Calculated properties

We ran r2SCAN+U on Mn$_7$Co$_3$O$_{16}$ [Pm, No. 6] and found that its largest atomic moment is 3.93 μB, its magnetisation is 0.79 T and its lead of parallel spins over the best other order is -33 meV per magnetic atom. We ran PBE on lithium monoboride [P6$_3$/mmc, No. 194] and found that its shear modulus is 42 GPa and its Young's modulus is 105 GPa. When CaGe$_2$Cl$_4$ [R$\bar{3}$m, No. 166] is calculated with HSEsol, the calculated band gap is 1.1 eV. When MnRb$_2$Cl$_5$ [P4/nmm, No. 129] (double counting: following, kelvin: 600) is calculated with PBEsol+DMFT at 600 K, paramagnetic, the gap of the paramagnet by DMFT is 1.4 eV, the paramagnet's largest lasting local moment along one axis by DMFT is 4.0 μB and the largest instantaneous local moment along one axis by DMFT is 4.12 μB. We ran GW (G₀W₀@r2SCAN) on KNaS [Pnma] and found that its calculated band gap is 4.7 eV. When MnTlO$_3$ [R$\bar{3}$, No. 148] is calculated with r2SCAN+U, the net magnetic moment is 0.8 μB per atom. We ran r2SCAN+D4 on CH3SeCl3 [P-1] and found that its volume is 18 Å³ per atom. We ran r²SCAN on Tc2Be3Zn [P63/mmc] and found that its net magnetic moment is 0.0 μB per atom. We ran HSE06 on tristrontium tungstate [Fm$\bar{3}$m, No. 225] and found that its net magnetic moment is 0.0 μB per atom. When Mn$_2$ClF$_3$ [Imm2, No. 44] is calculated with r2SCAN+U, the volume is 16 Å³ per atom. We ran r²SCAN on gadolinium titanate [Fd$\bar{3}$m, No. 227] and found that its density is 6.58 g/cm³, its energy above competing phases is -7 meV/atom and its cohesive energy is 6.98 eV/atom. In experiments on it, the density is 6660 kg/m³. We ran PBE on DyNi₄B₄ [P4₂/n] and found that its bulk modulus is 192 GPa.